Simulation summary

Task: estimate the r²SCAN result for Zr3W in Immm.
Answer: mean atomic volume 21 Å³/atom

Task: estimate the OFR2 result for CuGeF6 in R-3, rhombohedral.
Answer: net magnetic moment μ 0.1 μ_B/atom

Task: estimate the r²SCAN result for NbZn2Tl in P4/mmm, tetragonal.
Answer: B0 122 GPa

Task: estimate the rMS-RPBEl result for Ba2Ga3Al4Ge in P-4m2 (remark: doubtful: it includes the strain energy of another functional's geometry).
Answer: formation energy per atom -0.4 eV per atom

Task: estimate the r²SCAN result for Pt3Cu5 in I-4m2, tetragonal.
Answer: density of states N(E) averaged over approximately EF ± 0.2 eV 0.499 states/eV per atom

Q: What does r²SCAN give for Zn2GePbP4 in I-4, tetragonal?
A: The theoretical VBM–CBM gap is 0.6 eV.

Q: What does MACE-MPA-0 (machine-learned potential) give for Ga2TeSe in Ima2 (-1.5% biaxial strain in the (001) plane)?
A: The strain energy is 2.263 meV atom⁻¹ and the mean in-plane stress σ∥ (positive = tensile) is -0.847 GPa.

Q: What does PET-MAD-S 1.6+D3(BJ) (machine-learned potential) give for CSe2 in P42/mnm (at 1.5 GPa)?
A: The B0 is 14 GPa.